Simulation summary

B1 PbSe, As interstitial defect (As_{i})
functional: r2SCAN+rVV10 with HSE06 band edges
remark: a lower state may be missing; such peaks were too low in GaN; this method missed its lab check on levels
E_em (radiative e⁻ capture, initial charge 0): 0.22 eV

β-Ga2O3, defect pair of a Zn atom occupying a Ga lattice site and an Al atom occupying a Ga lattice site (ZnGa–AlGa), charge +1, spin 1, on the Ga site with 4 O at a mean 1.84 Å and the Ga site with 6 O at a mean 2.00 Å, about C1 symmetry, nucleus: Ga with 4 O at 1.81 to 1.91 Å, 4.82 Å from the atom with the most spin
functional: PBEsol on HSE06 geometries
remark: the isotropic part lacks core polarization
A_iso(⁶⁹Ga): -26.2 MHz
dipolar hyperfine coupling T(⁶⁹Ga) (A∥ = A_iso + 2T): 0.53 MHz

α-cristobalite SiO2(101) surface with 4.9 single silanol groups per nm², band of the Zr-O stretch of O bonded to Hf and Zr (mixed with the Hf-O stretch of O bonded to Hf and Zr; one mode per cell) at the reacting site after the step Hf-O-H* + ZrCl4 → Hf-O-ZrCl3* + HCl (earlier: HfCl4 binds at O-H and loses Cl as HCl, then H2O replaces the grafted group's Cl with OH, releasing HCl (three times)), 1.6 nm² cell
functional: r2SCAN+rVV10
remark: such values missed their lab check in r2SCAN+rVV10; the product may have lower forms; less sure, as it couples to atoms that were held
ν̃_harm: 624 cm-1
harmonic freq. (deuterated, H → D): 608 cm-1

am-In2O3, O atom (bonded to 3 In; 3.36 Å from the defect) at interstitial H (charge -1; as H on metal; nearest metals In at 1.9 Å, In at 2.0 Å, In at 2.8 Å, In at 3.3 Å and In at 3.6 Å)
functional: HSE06 on r2SCAN geometries
remark: such values missed their lab check; a learned potential made the glass; usually not the lowest form at this charge
electric quadrupole coupling constant C_Q of the O-17 nucleus: 6.10 MHz

Ge(100)-2×1 surface saturated with H–Ge–Ge–OH dimers, all oriented the same way within a row, surface Ge atom (bonded to O and 2 Ge, and to C of the adsorbate; 1.5 Å below the adsorbate-free surface's top heavy atom) beside reacted C2H4 (inserted into a surface Ge-Ge bond), coverage 0.78 per nm²
functional: r2SCAN ΔSCF on r2SCAN+rVV10 geometries
remark: a 3p hole stands in for the 3d one; other products may be lower
Ge 3d5/2 binding energy (referenced to the vacuum level of the adsorbate-free surface, calibrated to one measured line): 34.49 eV
germanium 3d5/2 core-electron binding energy shift (ΔCEBE) from the same level in the substrate: 0.65 eV
initial-state Ge 3d5/2 chemical shift referenced to the substrate signal: 0.19 eV
final-state component of the Ge 3d5/2 CLS (referenced to the substrate line): 0.46 eV

amorphous In-Zn mixed oxide with a molar In-to-Zn ratio of 1:5, O atom (bonded to 4 Zn; 3.46 Å from the defect) at interstitial H (charge -1; as a hydroxyl; nearest metals Zn at 2.5 Å, Zn at 2.5 Å, Zn at 2.6 Å, Zn at 2.7 Å and In at 2.9 Å)
functional: r2SCAN meta-GGA
remark: such values missed their lab check; a learned potential made the glass; it may ionize in a larger cell; metals trap two of the electrons, and in HSE06 such forms are almost never as stable as charge +1; includes a lasting rearrangement of the glass
electric quadrupole coupling constant C_Q of the O-17 nucleus: -0.73 MHz
asymmetry parameter η of the electric field gradient tensor: 0.71

HfZrO4 (space group Pc), defect pair of a Sr atom occupying a Hf lattice site and a La atom occupying a Zr lattice site (SrHf–LaZr), an ordered alloy, in its lowest form at each charge
functional: HSE06 hybrid DFT
remark: the pair may not be bound; not checked against measurements
minimum principal component of the elastic dipole tensor, charge state -3, Fermi level at the valence band maximum (positive for expansion): 29.6 eV
middle eigenvalue of the elastic dipole tensor, charge state -3, E_F at the valence band maximum (positive for lattice expansion): 40.0 eV
maximum principal elastic dipole, charge -3, E_F − E_VBM = 0 (positive for expansion): 54.0 eV

Ge dangling bond with mixed back-bonding (two Si, one Ge) near SiO2-covered relaxed Si0.5Ge0.5(001), 0.9 Å into the Si0.5Ge0.5 from interface 1, total charge 0, reaction: Ge• + HCl → Ge-Cl + H
functional: RPBE
remark: one path at one site in one model; the released atom ends up bonded, not free; an end point may not be fully relaxed; the path dips below its end; the products have a lower arrangement; not checked against measurements
E_FS relative to neutral DB + HCl(g): 1.36 eV

monoclinic HfO2 (space group P21/c), defect pair of a Sn atom occupying a Hf lattice site and a Si atom occupying a Hf lattice site (SnHf–SiHf), charge -1, spin 1/2, about C1 symmetry, nucleus: O with 3 Hf at 2.16 to 2.21 Å, 1 Sn at 2.28 Å and 1 O at 2.48 Å, 2.28 Å from the atom with the most spin
functional: r2SCAN on HSE06 geometries
remark: this charge is never the stable one; in a test radical the isotropic part was over 25% off the all-electron value
isotropic hyperfine interaction with the oxygen-17 nucleus: -121 MHz
A_dip(¹⁷O) (A∥ = A_iso + 2A_dip): -17.1 MHz

F loss from MoF5* to give MoF4* and F* on the Si-terminated (112) facet of tetragonal-phase MoSi2 already covered by 14.5 F adatoms per nm², 1.24 nm² cell
functional: harmonic transition-state theory on RPBE//rev-vdW-DF2
remark: the surface itself rearranges; the layer rearranges into a lower form than its reference; an adsorbed state may be short-lived; it may split as it lands; the layer has a lower arrangement that the search missed; counts from the reactant's rearranged layer; the top may be too high, as its layer is in a higher form than the reactant's; may include a further rebuilding of the surface; may be too fast, as any rise to the separated fragments isn't counted
log10 k_fwd (s⁻¹) at 200 °C: -23.1
log10 k_fwd (s⁻¹) at 300 °C: -17.3
log10 k_fwd (s⁻¹) at 400 °C: -13.2

SiH3SiHSiH3 adsorbed on Co/Si-terminated CoSi(100) precovered with 13.7 Si per nm², 1.17 nm² cell
functional: r2SCAN+rVV10//rev-vdW-DF2
remark: the same calculation in rev-vdW-DF2 missed its lab check on clean surfaces; the slab's lower magnetic state isn't used
formation energy (reference species: SiH4(g), H2(g)): -0.99 eV
shift in adsorption energy vs. the clean surface (positive if weaker): 2.97 eV

Pt(CH2CHCH2)2/PtSi(011) (b < a < c setting, Si-terminated) with 2.5 H/nm² preadsorbed, 1.58 nm² cell
functional: rev-vdW-DF2
minimum adsorbate–surface Pt–Si distance: 2.37 angstrom
minimum Pt(ads)-Pt(surf) bond distance: 2.93 angstrom
minimum adsorbate–surface C–Si distance: 1.91 angstrom
largest Pt-C bond length inside the adsorbate: 2.35 angstrom
maximum C-C bond length within the adsorbate: 1.51 angstrom